## initially bare TiN(100), after adsorbing 22.4 O per nm², 0.71 nm² cell
r2SCAN+rVV10 results
remark: a rebuilt layer, which a real surface needn't reach; the slab may be too thin
broken back-bond count per simulation cell: 48

## O adsorbed on clean Cu(110), coverage 8.4 nm⁻², in-plane supercell area: 0.72 nm2
r2SCAN+rVV10 results
remark: a rebuilt layer, which a real surface needn't reach
broken back-bond count per simulation cell: 6

## (-111) surface of monoclinic ZrO2, bare at first, then loaded with 0.8 HCl per nm², in-plane supercell area: 1.33 nm2
r2SCAN+rVV10 results
broken back-bond count per simulation cell: 0.0

## fluorinated (0001) surface of wurtzite ZnO (initial bridging F coverage 5.6 nm⁻²) at an adsorbed HF coverage of 3.7 nm⁻², in-plane supercell area: 1.08 nm2
r2SCAN+rVV10 results
remark: a rebuilt layer, which a real surface needn't reach; the polar slab has an unscreened field
broken back-bond count per simulation cell: 9

## α-cristobalite SiO2(101) with 4.9 single silanols per nm², after adsorbing 1.2 HCl per nm², 1.63 nm² cell
r2SCAN+rVV10 results
broken back-bond count per simulation cell: 0.0